Computed values

We ran MS1 on Ge4Pt3Sr2Zn [P-4m2, tetragonal] and found that its ΔHf is -0.76 eV per atom.
When C3ClN [P21/m] (at 3 GPa) is calculated with DSH, the calculated direct gap Eg,dir is 5.945 eV.
When α-quartz silicon dioxide [P3_221, trigonal] (+4.5% shear strain between [0001] and [11-20]) is calculated with PBEsol, the total energy per atom referenced to zero strain is 4.271 meV atom⁻¹ and the shear stress component is 2.328 GPa.
When Co2CuFeGe8La4 [Cm, monoclinic] (-3% biaxial strain in the (001) plane) is calculated with HSE06, the calculated bandgap energy is 0.00 eV.
When Au4B [R-3m] (-0.8% biaxial strain in the (0001) plane) is calculated with r²SCAN, the lattice parameter a is 6.020 Å, the mass density is 16.35 g/cm3, the average distance from each atom to its closest neighbor is 2.350 Å, the minimum first-shell coordination distance d_min of B is 2.214 Å, the maximum first-shell bond length around boron is 2.238 Å and the strain along the (0001) plane normal is 1.041 %.
When Sr2In6Sn [P-3m1] is calculated with PBEsol, the B0 is 42 GPa.
We ran HSE06 on Al2Cu4InS4ScSe4 [C2, monoclinic] (+2% biaxial strain in the (100) plane, other dimensions held) and found that its calculated direct gap Eg,dir is 2.013 eV.
When SiSn2Ti3Zr3 [P-62m, hexagonal] is calculated with HSE06, the atomic volume is 19.7 A^3/atom.
When BaFInTe2 [P4/mmm, tetragonal] is calculated with PBEsol, the stiffness matrix element C33 is 91.48 GPa, the stiffness matrix element C44 is 17.61 GPa, the Voigt-Reuss-Hill Poisson ratio ν_VRH is 0.329, the isotropic aggregate VP is 3.440 km s⁻¹, the aggregate shear-wave velocity VS is 1.736 km s⁻¹ and the elastic-constant Debye temperature TD is 187.9 K.
When CoGeTi [P6_3/mmc, hexagonal] is calculated with PBEsol (remark: without LO-TO splitting), the maximum zone-center phonon frequency (no LO-TO splitting) is 352 cm^-1.
We ran vdW-DF on NaLi2Ba3SbBi2 [Cm] (remark: doubtful: it includes the strain energy of another functional's geometry) and found that its energy per atom referenced to the Amm2 atomic arrangement is 2.042 meV atom⁻¹.
When δ-AuSn [P63/mmc] (-2% biaxial strain in the (0001) plane) is calculated with PBEsol+D3(BJ) (remark: doubtful), the total energy per atom referenced to zero strain is 10.99 meV atom⁻¹.
When Co2Fe3MnPd4 [Pmm2, orthorhombic] is calculated with r²SCAN, the net magnetic moment μ is 1.85 μ_B/atom.
We ran PBEsol on Al3As2CuTe2 [P-4m2, tetragonal] and found that its atomic volume is 24.9 A^3/atom.
When HP1-silicon disulfide (-3.6% uniaxial strain along [001]) is calculated with PBEsol0, the calculated bandgap energy is 5.00 eV.
When BaClSe [C2/m, monoclinic] is calculated with r2SCAN+rVV10 (remark: doubtful: it includes the strain energy of another functional's geometry), the ΔHf is -2.26 eV per atom.